Computed values

| Compound | Symmetry | System | Functional | Remark | Overall ΔE per removed atom [eV] |
|---|---|---|---|---|---|
| five-coordinate site of α-AlF₃(01-12) | - | reaction Al* + 3 F* + 2 HI(g) → Al vacancy + AlFI2(g) + 2 HF(g) at a top Al atom (originally bonded to 5 F), 1.92 nm² surface cell | rev-vdW-DF2//r2SCAN+rVV10 | r2SCAN+rVV10 missed its lab check on which materials etch | 5.45 |
| NiCl₂ in its bulk form | R-3m | etch reaction NiCl2(s) + 2 Hdmae(g) → Ni(dmae)2(g) + 2 HCl(g) (dmae = 2-dimethylaminoethoxide) | rev-vdW-DF2//r2SCAN+rVV10 | only r2SCAN+rVV10 has a lab check's verdict; another spin state is close in energy | 1.40 |
| bulk LaF3 | P-3c1 | etch reaction LaF3(s) + PMe3(g) → LaF3(PMe3)(g) | ωB97M-V//r2SCAN+rVV10 | only r2SCAN+rVV10 has a lab check's verdict | 3.86 |
| F-terminated α-Al₂O₃(0001) (15.3 F/nm²) | - | reaction Al* + 3 F* + 2 Hhfac(g) → Al vacancy + AlF(hfac)2(g) + 2 HF(g) at a top Al atom (originally bonded to 3 O and 3 F), 1.37 nm² surface cell | RPBE//r2SCAN+rVV10 | r2SCAN+rVV10 missed its lab check on which materials etch | 1.99 |
| elemental Ru in bulk form | P63/mmc | etch reaction Ru(s) + HCOOH(g) → Ru(HCOO)(g) + 0.5 H2(g) | rev-vdW-DF2//r2SCAN+rVV10 | only r2SCAN+rVV10 has a lab check's verdict | 6.04 |
| ZrF₄ in its bulk form | C2/c | etch reaction ZrF4(s) + 2 H2(g) → ZrH2F2(g) + 2 HF(g) | HSE06-D3(BJ)//r2SCAN+rVV10 | only r2SCAN+rVV10 has a lab check's verdict | 6.54 |
| (10-14) surface of MgCl₂ | - | reaction Mg* + 2 Cl* + N2H4(g) → Mg vacancy + MgCl2(N2H4)(g) at a top Mg atom (originally bonded to 5 Cl), 1.56 nm² surface cell | r2SCAN+rVV10 | not checked against measurements | 1.98 |
| β-Ga₂O₃(010) slab with a fluorinated surface holding 11.6 F per nm² | - | reaction Ga* + 3 F* + pyridine(g) → Ga vacancy + GaF3(py)(g) (py = pyridine) at a top Ga atom (originally bonded to 3 F and 2 O), 1.37 nm² surface cell | ωB97M-V//r2SCAN+rVV10 | not checked against measurements; the surface is metastable, as it has a lower form | 3.11 |
| F-terminated m-HfO₂(-111) (18.3 F nm⁻²) | - | reaction Hf* + 4 F* + 2 Hacac(g) → Hf vacancy + HfF2(acac)2(g) + 2 HF(g) at a top Hf atom (originally bonded to already come out onto the surface, 6.3 Å from its site, and has 6 F), 1.31 nm² cell of a rebuilt version of the surface | r2SCAN+rVV10 | this method missed its lab check on which materials etch; the surface has many rebuilt forms, and lower ones may exist; the surface is metastable, as it has a lower form | 2.27 |
| Co(0001) with one atom added on the surface | - | reaction Co* + 4 PF3(g) → Co(PF3)4(g) at the added Co atom (originally bonded to 3 Co), 1.31 nm² surface cell | rev-vdW-DF2//r2SCAN+rVV10 | not checked against measurements; a structure isn't fully relaxed | -2.24 |
| GaF3(01-12) at its fivefold site | - | reaction Ga* + 3 F* + 3 Hacac(g) → Ga vacancy + Ga(acac)3(g) + 3 HF(g) at a top Ga atom (originally bonded to 5 F), 2.01 nm² cell | ωB97M-V//r2SCAN+rVV10 | r2SCAN+rVV10 missed its lab check on which materials etch | 3.17 |
| (111) surface of CaF₂ | - | reaction Ca* + 2 F* + 2 CH4(g) → Ca vacancy + Ca(CH3)2(g) + 2 HF(g) at a top Ca atom (originally bonded to 7 F), 1.52 nm² surface cell | RPBE//r2SCAN+rVV10 | r2SCAN+rVV10 missed its lab check on which materials etch | 10.13 |
| elemental Cu in bulk form | Fm-3m | etch reaction Cu(s) + HCOOH(g) → Cu(HCOO)(g) + 0.5 H2(g) | RPBE//r2SCAN+rVV10 | only r2SCAN+rVV10 has a lab check's verdict | 2.37 |
| β-ZrF4(-111) | - | reaction Zr* + 4 F* + 4 Al(CH3)3(g) → Zr vacancy + Zr(CH3)4(g) + 4 AlF(CH3)2(g) at a top Zr atom (originally bonded to 6 F), 1.80 nm² cell | HSE06-D3(BJ)//r2SCAN+rVV10 | r2SCAN+rVV10 missed its lab check on which materials etch | 3.78 |
| ZnF2(110) | - | reaction Zn* + 2 F* + Ga(NMe2)3(g) → Zn vacancy + ZnF(NMe2)(g) + GaF(NMe2)2(g) at a top Zn atom (originally bonded to 5 F), 1.65 nm² cell | HSE06-D3(BJ)//r2SCAN+rVV10 | r2SCAN+rVV10 missed its lab check on which materials etch | 3.45 |
| ZnO in its bulk form | P63mc | etch reaction ZnO(s) + 2 HCl(g) + 2 CO(g) → ZnCl2(CO)2(g) + H2O(g) | rev-vdW-DF2//r2SCAN+rVV10 | only r2SCAN+rVV10 has a lab check's verdict | -0.45 |
| HfF₄ in its bulk form | C2/c | etch reaction HfF4(s) + Hacnac(g) → HfF3(acnac)(g) + HF(g) (acnac = 4-iminopent-2-en-2-olate) | ωB97M-V//r2SCAN+rVV10 | only r2SCAN+rVV10 has a lab check's verdict | 2.47 |
| F-covered bixbyite In₂O₃(111) with 3.4 F atoms per nm² | - | reaction In* + 3 F* + HCl(g) → In vacancy + InF2Cl(g) + HF(g) at a top In atom (originally bonded to 3 O and 3 F), 1.78 nm² surface cell | HSE06-D3(BJ)//r2SCAN+rVV10 | r2SCAN+rVV10 missed its lab check on which materials etch | 5.44 |
| sixfold-coordinated site on ScF₃(100) | - | reaction Sc* + 3 F* + Hacac(g) → Sc vacancy + ScF2(acac)(g) + HF(g) at a top Sc atom (originally bonded to 6 F), 1.62 nm² surface cell | HSE06-D3(BJ)//r2SCAN+rVV10 | r2SCAN+rVV10 missed its lab check on which materials etch; includes a rearrangement of the surface; the vacancy's form may be peculiar to r2SCAN+rVV10 | 4.14 |
| (10-14) surface of CoCl₂ | - | reaction Co* + 2 Cl* + C2H6(g) → Co vacancy + CoCl(C2H5)(g) + HCl(g) at a top Co atom (originally bonded to 5 Cl), 1.49 nm² surface cell | HSE06-D3(BJ)//r2SCAN+rVV10 | r2SCAN+rVV10 missed its lab check on which materials etch; another spin state is close in energy; its electronic state is in doubt | 5.00 |
| bulk ZnCl2 | Pna21 | etch reaction ZnCl2(s) + 2 CO(g) → ZnCl2(CO)2(g) | rev-vdW-DF2//r2SCAN+rVV10 | only r2SCAN+rVV10 has a lab check's verdict | 0.98 |
| non-crystalline AlOF | - | reaction Al* + 3 F* + 2 Hhfac(g) → Al vacancy + AlF(hfac)2(g) + 2 HF(g) at a top Al atom (originally bonded to 4 F and 2 O), 1.39 nm² cell of a rebuilt version of the surface | r2SCAN+rVV10 | this method missed its lab check on which materials etch; one site of one small amorphous model | 4.52 |
| α-PdCl₂, (110) surface | - | reaction Pd* + 2 Cl* + TMEDA(g) → Pd vacancy + PdCl2(TMEDA)(g) (TMEDA = tetramethylethylenediamine) at a top Pd atom (originally bonded to 4 Cl), 1.55 nm² surface cell | HSE06-D3(BJ)//r2SCAN+rVV10 | not checked against measurements | 2.31 |
| fluorinated rutile SnO₂(110) (9.3 F/nm²) | - | reaction Sn* + 4 F* + Sn(acac)2(g) → Sn vacancy + SnF3(acac)(g) + SnF(acac)(g) at a top Sn atom (originally bonded to 5 O and 1 F), 1.29 nm² surface cell | ωB97M-V//r2SCAN+rVV10 | r2SCAN+rVV10 missed its lab check on which materials etch; sensitive to the slab's thickness | 5.32 |
| MgF2(110) | - | reaction Mg* + 2 F* + 2 HNMe2(g) → Mg vacancy + Mg(NMe2)2(g) + 2 HF(g) at a top Mg atom (originally bonded to 5 F), 1.58 nm² cell | ωB97M-V//r2SCAN+rVV10 | r2SCAN+rVV10 missed its lab check on which materials etch | 8.83 |
| Pt(111) with an adatom | - | reaction Pt* + 2 HCl(g) + 2 NH3(g) → PtCl2(NH3)2(g) + H2(g) at the added Pt atom (originally bonded to 3 Pt), 1.67 nm² cell | RPBE//r2SCAN+rVV10 | not checked against measurements; its electronic state is in doubt; r2SCAN+rVV10's magnetism here may be an artefact | -1.61 |
| m-HfO₂(-111) chlorinated to 9.2 Cl per nm² | - | reaction Hf* + 4 Cl* + 4 CH3OH(g) → Hf vacancy + Hf(OCH3)4(g) + 4 HCl(g) at a top Hf atom (originally bonded to 4 O and 3 Cl), 1.31 nm² surface cell | r2SCAN+rVV10 | this method missed its lab check on which materials etch; includes the strain of a crowded layer; may include a rearrangement of the surface | 2.63 |
| SnF₄ in its bulk form | I4/mmm | etch reaction SnF4(s) + 2 Hacac(g) → SnF2(acac)2(g) + 2 HF(g) | HSE06-D3(BJ)//r2SCAN+rVV10 | only r2SCAN+rVV10 has a lab check's verdict | 0.81 |
| MnCl₂ in its bulk form | R-3m | etch reaction MnCl2(s) + pyridine(g) → MnCl2(py)(g) (py = pyridine) | HSE06-D3(BJ)//r2SCAN+rVV10 | only r2SCAN+rVV10 has a lab check's verdict | 1.14 |
| MgO in its bulk form | Fm-3m | etch reaction MgO(s) + 2 H(Me2amd)(g) → Mg(Me2amd)2(g) + H2O(g) (Me2amd = N,N'-dimethylacetamidinate) | RPBE//r2SCAN+rVV10 | only r2SCAN+rVV10 has a lab check's verdict | 1.37 |
| InF₃ in its bulk form | R-3c | etch reaction InF3(s) + 2 HBr(g) → InFBr2(g) + 2 HF(g) | rev-vdW-DF2//r2SCAN+rVV10 | only r2SCAN+rVV10 has a lab check's verdict | 1.29 |
| elemental Ir in bulk form | Fm-3m | etch reaction Ir(s) + 3 Hacac(g) → Ir(acac)3(g) + 1.5 H2(g) | r2SCAN+rVV10 | - | 1.27 |